{"formula": "Cs4Fe2O5", "sg": "C2/c", "xc": "r2SCAN meta-GGA", "remark": "not the ground state", "largest spin moment on one atom [μB]": 3.728}